DFT results

| compound | symmetry | theory | remark | result |
|---|---|---|---|---|
| Ga₃Al₂Sb₂As₃ | Cm | PBEsol | doubtful | mean clamped-ion dielectric constant 13.57; n_avg (long-wavelength limit, mean over directions) 3.684 |
| In3GaP3Bi | Cm | r²SCAN | without LO-TO splitting | ω_max(Γ) 336 1/cm |
| BaClBr | P4/nmm | PBEsol | - | mean clamped-ion dielectric constant 3.240; n_avg (long-wavelength limit, mean over directions) 1.800; Δn (ne − no) -0.008 |
| L11 AgPd | - | BEEF-vdW | - | DOS within ~0.4 eV of EF 0.528 states/eV per atom |